DFT-r2SCAN predicts that ScTi$_{4}$N$_{5}$ (space group Immm) has a real part ε$_{1}$ of the complex permittivity for 633 nm light of -6.3 and an ε$_{2}$ at 633 nm of 2.7.
DFT-r2SCAN predicts that Sr$_{5}$In$_{2}$Al$_{3}$Sn (space group P-6m2) has a real part ε$_{1}$ of the complex permittivity for 633 nm light of 0.36 and an ε$_{2}$ at 633 nm of 19.
r2SCAN+U predicts that LiV$_{6}$O$_{13}$ (space group C2/m) has a real part ε$_{1}$ of the complex permittivity for 633 nm light of 4.5 and an ε$_{2}$ at 633 nm of 2.5.
DFT-r2SCAN predicts that ZrMnAl (space group Imma) has a real part ε$_{1}$ of the complex permittivity for 633 nm light of -2.2 and an ε$_{2}$ at 633 nm of 18.
DFT-r2SCAN gives Hf$_{3}$NiRhPdAl$_{3}$ (space group P-6) a real part ε$_{1}$ of the complex permittivity for 633 nm light of 4.7 and an ε$_{2}$ at 633 nm of 24.
DFT-r2SCAN predicts that GeNbS$_{2}$ (space group P6$_{3}$/mmc) has a real part ε$_{1}$ of the complex permittivity for 633 nm light of 11 and an ε$_{2}$ at 633 nm of 12.
DFT-r2SCAN gives Ca$_{2}$Pd$_{3}$InGa$_{4}$ (space group P-4m2) a real part ε$_{1}$ of the complex permittivity for 633 nm light of -13 and an ε$_{2}$ at 633 nm of 9.0.
DFT-r2SCAN gives Sr$_{2}$Rh$_{3}$IrSn$_{4}$ (space group P-4m2) a real part ε$_{1}$ of the complex permittivity for 633 nm light of -5.4 and an ε$_{2}$ at 633 nm of 12.
DFT-r2SCAN gives RuSn$_{2}$ (space group I4/mcm) a real part ε$_{1}$ of the complex permittivity for 633 nm light of 1.8 and an ε$_{2}$ at 633 nm of 8.4.
DFT-r2SCAN gives BaPd$_{6}$In$_{6}$ (space group Immm) a real part ε$_{1}$ of the complex permittivity for 633 nm light of -4.3 and an ε$_{2}$ at 633 nm of 16.
DFT-r2SCAN predicts that ScCu2Si (space group Cmcm) has a real part ε$_{1}$ of the complex permittivity for 633 nm light of 0.72 and an ε$_{2}$ at 633 nm of 22.
DFT-r2SCAN gives FeNi$_{5}$Zn$_{4}$ (space group P4/mmm) a real part ε$_{1}$ of the complex permittivity for 633 nm light of -7.9 and an ε$_{2}$ at 633 nm of 16.
DFT-r2SCAN predicts that Sc$_{5}$Mg$_{2}$Ir$_{2}$Pd (space group P4/mbm) has a real part ε$_{1}$ of the complex permittivity for 633 nm light of -5.0 and an ε$_{2}$ at 633 nm of 15.
DFT-r2SCAN predicts that Mg$_{4}$RuIrGe$_{2}$ (space group P-6m2) has a real part ε$_{1}$ of the complex permittivity for 633 nm light of 0.70 and an ε$_{2}$ at 633 nm of 14.
DFT-r2SCAN gives MgNi$_{2}$Zn (space group P4/mmm) a real part ε$_{1}$ of the complex permittivity for 633 nm light of -8.5 and an ε$_{2}$ at 633 nm of 14.
DFT-r2SCAN predicts that La$_{3}$Si$_{2}$ (space group Immm) has a real part ε$_{1}$ of the complex permittivity for 633 nm light of -0.61 and an ε$_{2}$ at 633 nm of 17.
DFT-r2SCAN gives FeIr$_{4}$CuGa$_{2}$ (space group P4/mmm) a real part ε$_{1}$ of the complex permittivity for 633 nm light of 5.9 and an ε$_{2}$ at 633 nm of 22.
DFT-r2SCAN predicts that BaRh$_{2}$Si (space group Pmmn) has a real part ε$_{1}$ of the complex permittivity for 633 nm light of 3.9 and an ε$_{2}$ at 633 nm of 18.
DFT-r2SCAN predicts that Zr$_{3}$Ni (space group P4/mmm) has a real part ε$_{1}$ of the complex permittivity for 633 nm light of -11 and an ε$_{2}$ at 633 nm of 24.
DFT-r2SCAN gives CaMg$_{4}$Ag$_{2}$ (space group Cmmm) a real part ε$_{1}$ of the complex permittivity for 633 nm light of -17 and an ε$_{2}$ at 633 nm of 8.2.
DFT-r2SCAN predicts that FrZn$_{3}$F$_{9}$ (space group P6/mmm) has a real part ε$_{1}$ of the complex permittivity for 633 nm light of -0.99 and an ε$_{2}$ at 633 nm of 1.2.
DFT-r2SCAN predicts that Sc$_{6}$Ru$_{5}$Pt (space group Immm) has a real part ε$_{1}$ of the complex permittivity for 633 nm light of 2.9 and an ε$_{2}$ at 633 nm of 13.
DFT-r2SCAN gives TiV$_{2}$Fe$_{3}$ (space group P4/mmm) a real part ε$_{1}$ of the complex permittivity for 633 nm light of 2.9 and an ε$_{2}$ at 633 nm of 18.
DFT-r2SCAN predicts that TiTa$_{5}$Mn$_{4}$ (space group P4/mmm) has a real part ε$_{1}$ of the complex permittivity for 633 nm light of 12 and an ε$_{2}$ at 633 nm of 31.